compound	space group	system	functional	remark	top zone-centre optical mode [cm-1]
C14H10Br4FeS9	P-1, No. 2	at 2 GPa	PET-OMat-S+D3(BJ) (machine-learned potential)	without LO-TO splitting	3083
MgZn2O3	P3m1	+1.2% uniaxial strain along [11-20]	PBEsol	without LO-TO splitting	605
AgCu2GaTe4	I-42m, No. 121	-	MACE-MPA-0 (machine-learned potential)	without LO-TO splitting	177
BeZn5S5Se	P3m1, No. 156	-	PET-OMAD-S (machine-learned potential)	without LO-TO splitting	583
TaW5Ti	Fmm2, No. 42	-	PBEsol	without LO-TO splitting	254
In2Sb7	P-31m, No. 162	-	MACE-MPA-0 (machine-learned potential)	without LO-TO splitting	111
C4H6Se4	P2_1/c, No. 14	-	rVV10	without LO-TO splitting	3097
ThBi	R-3m, No. 166	+2% uniaxial strain along [0001], other dimensions held	PBEsol	without LO-TO splitting	123
NiCu7	I4/mmm	-	GFN1-xTB (tight binding)	without LO-TO splitting	147
W11Ru	Immm, No. 71	-	PET-OMAD-S (machine-learned potential)	without LO-TO splitting	198
ordered Ta0.5Nb0.5Pd2	Cmmm, No. 65	-	HSE06	without LO-TO splitting	221
Ru2CoAl	P4/mmm, No. 123	-	PBEsol	without LO-TO splitting	366
VHf2Pt2S10	P-3m1, No. 164	-	MACE-MPA-0+D3(BJ) (machine-learned potential)	without LO-TO splitting	341
Pt2Al3	P-3m1, No. 164	-1.2% uniaxial strain along [0001]	r2SCAN	without LO-TO splitting	375
Ta2W3Nb2	R-3m, No. 166	-	HSE06	without LO-TO splitting	238
RhTi4Al5	P4/mmm	-	PET-MAD-S 1.6 (machine-learned potential)	without LO-TO splitting	355